Simulation summary

a-InGaZnO4 (cooling rate 3 K/ps), Zn atom (bonded to 4 O; 3.98 Å from the defect) at interstitial H (charge -1; as H on metal; nearest metals In at 1.8 Å, Zn at 1.9 Å, Zn at 2.1 Å, Zn at 2.3 Å and In at 3.2 Å) by r²SCAN (remark: not checked against measurements; a learned potential made the glass; usually not the lowest form at this charge; includes a lasting rearrangement of the glass; without the cell's charged background, about 0.2 eV higher per unit of positive charge; with the core hole its sign may differ) → initial-state zinc 1s core-electron binding energy minus its mean value in the film without defects 0.20 eV, initial-state chemical shift of the Zn 1s XPS binding energy from the same atom's defect-free value 0.22 eV
non-crystalline In–Ga–Zn oxide with [In]:[Ga]:[Zn] = 3:1:2, Zn atom (bonded to 4 O; 2.86 Å from the defect) at an O vacancy (charge +2; the missing O was bonded to 1 In and 2 Zn; nearest metals Zn at 2.2 Å, In at 2.6 Å, Zn at 2.9 Å, Zn at 3.2 Å and In at 3.2 Å) by r²SCAN (remark: not checked against measurements; a learned potential made the glass; without the cell's charged background, about 0.2 eV higher per unit of positive charge; with the core hole its sign may differ) → initial-state zinc 1s core-electron binding energy minus its mean value in the film without defects 0.31 eV, initial-state chemical shift of the Zn 1s XPS binding energy from the same atom's defect-free value 0.74 eV
non-crystalline In–Ga–Zn oxide with [In]:[Ga]:[Zn] = 1:2:1, Zn atom (bonded to 4 O; 2.46 Å from the defect) at interstitial H (charge -1; as a hydroxyl; nearest metals Zn at 2.5 Å, Zn at 2.5 Å, Zn at 2.5 Å, Ga at 3.2 Å and Ga at 3.2 Å) by r²SCAN (remark: not checked against measurements; a learned potential made the glass; metals trap two of the electrons, and in HSE06 such forms are almost never as stable as charge +1; includes a lasting rearrangement of the glass; without the cell's charged background, about 0.2 eV higher per unit of positive charge; with the core hole its sign may differ) → initial-state zinc 1s core-electron binding energy minus its mean value in the film without defects -0.24 eV, initial-state chemical shift of the Zn 1s XPS binding energy from the same atom's defect-free value -0.02 eV
amorphous In-Zn oxide (In:Zn = 1:3), Zn atom (with a share of the trapped electrons; neighbours O at 2.00, 2.01 and 2.28 Å; nearest metal Zn at 2.59 Å; 1.69 Å from the defect) at an O vacancy (charge 0; the missing O was bonded to 1 In and 3 Zn; nearest metals Zn at 1.7 Å, Zn at 1.9 Å, In at 2.2 Å, Zn at 2.4 Å and Zn at 3.1 Å) by r²SCAN (remark: not checked against measurements; a learned potential made the glass; it may ionize in a larger cell; with the core hole its sign may differ) → initial-state zinc 1s core-electron binding energy minus its mean value in the film without defects 0.79 eV, initial-state chemical shift of the Zn 1s XPS binding energy from the same atom's defect-free value 0.66 eV
amorphous GaZnO_x (Ga/Zn = 1/1), Zn atom (bonded to 4 O; 3.54 Å from the defect) at an O vacancy holding two H (charge +2; as one H on metal and a hydroxyl; the missing O was bonded to 2 Ga and 1 Zn; nearest metals Ga at 1.7 Å, Ga at 2.1 Å, Zn at 2.2 Å, Zn at 3.3 Å and Zn at 3.5 Å) by r²SCAN (remark: not checked against measurements; a learned potential made the glass; without the cell's charged background, about 0.2 eV higher per unit of positive charge; with the core hole its sign may differ) → initial-state zinc 1s core-electron binding energy minus its mean value in the film without defects -0.09 eV, initial-state chemical shift of the Zn 1s XPS binding energy from the same atom's defect-free value 0.10 eV
non-crystalline In–Ga–Zn oxide with [In]:[Ga]:[Zn] = 4:2:3, Zn atom (neighbours O at 1.92, 1.94 and 1.96 Å; H at 1.70 Å; nearest metal Ga at 2.95 Å; 1.7 Å from the defect) at an O vacancy holding one H (charge -1; as H on metal; the missing O was bonded to 2 In and 1 Zn; nearest metals In at 1.7 Å, In at 2.1 Å, Zn at 2.1 Å, In at 3.4 Å and In at 3.5 Å) by r²SCAN (remark: not checked against measurements; a learned potential made the glass; metals trap two of the electrons, and in HSE06 such forms are almost never as stable as charge +1; without the cell's charged background, about 0.2 eV higher per unit of positive charge; with the core hole its sign may differ) → initial-state zinc 1s core-electron binding energy minus its mean value in the film without defects 0.16 eV, initial-state chemical shift of the Zn 1s XPS binding energy from the same atom's defect-free value 0.56 eV
amorphous InZnO_x (In/Zn = 2/1), Zn atom (bonded to 4 O; 3.62 Å from the defect) at interstitial H (charge +1; as a hydroxyl; nearest metals In at 2.4 Å, In at 2.7 Å, In at 2.8 Å, In at 2.9 Å and In at 3.3 Å) by r²SCAN (remark: not checked against measurements; a learned potential made the glass; without the cell's charged background, about 0.2 eV higher per unit of positive charge; with the core hole its sign may differ) → initial-state zinc 1s core-electron binding energy minus its mean value in the film without defects -0.08 eV, initial-state chemical shift of the Zn 1s XPS binding energy from the same atom's defect-free value 0.13 eV
non-crystalline In–Ga–Zn oxide with [In]:[Ga]:[Zn] = 1:1:2, Zn atom (bonded to 4 O; 3.95 Å from the defect) at an O vacancy (charge 0; the missing O was bonded to 3 In and 1 Zn; nearest metals In at 1.8 Å, Zn at 1.8 Å, In at 2.2 Å, In at 2.9 Å and Zn at 3.7 Å) by r²SCAN (remark: not checked against measurements; a learned potential made the glass; with the core hole its sign may differ) → initial-state zinc 1s core-electron binding energy minus its mean value in the film without defects 0.14 eV, initial-state chemical shift of the Zn 1s XPS binding energy from the same atom's defect-free value 0.09 eV
amorphous Ga-Zn oxide (Ga:Zn = 1:5), Zn atom (with a share of the trapped electrons; neighbours O at 1.92, 1.96 and 2.31 Å; nearest metal Ga at 2.60 Å; 1.61 Å from the defect) at an O vacancy (charge 0; the missing O was bonded to 1 Ga and 2 Zn; nearest metals Ga at 1.6 Å, Zn at 1.6 Å, Zn at 1.7 Å, Zn at 3.2 Å and Ga at 3.3 Å) by r²SCAN (remark: not checked against measurements; a learned potential made the glass; with the core hole its sign may differ) → initial-state zinc 1s core-electron binding energy minus its mean value in the film without defects 1.02 eV, initial-state chemical shift of the Zn 1s XPS binding energy from the same atom's defect-free value 1.11 eV
non-crystalline In–Ga–Zn oxide with [In]:[Ga]:[Zn] = 2:1:1, Zn atom (bonded to 4 O; 3.36 Å from the defect) at interstitial H (charge -1; as H on metal; nearest metals Zn at 1.6 Å, Zn at 1.7 Å, In at 2.6 Å, Ga at 2.9 Å and Zn at 3.2 Å) by r²SCAN (remark: not checked against measurements; a learned potential made the glass; usually not the lowest form at this charge; includes a lasting rearrangement of the glass; without the cell's charged background, about 0.2 eV higher per unit of positive charge; with the core hole its sign may differ) → initial-state zinc 1s core-electron binding energy minus its mean value in the film without defects 0.15 eV, initial-state chemical shift of the Zn 1s XPS binding energy from the same atom's defect-free value 0.11 eV